Simulation summary

r2SCAN+rVV10 run on monoclinic Ni2HfSe3 [P21/m, monoclinic] finished: magnetic moment = 0.00 Bohr magnetons per atom